Al₃Cu₂ (I4/mmm, no. 139) by optB88-vdW -> density of states within about 0.2 eV of the Fermi level 0.340 states/eV per atom
Zn₂Pt₄YCa (P-6m2, no. 187) by HSE12s -> density of states within about 0.2 eV of the Fermi level 0.338 states/eV per atom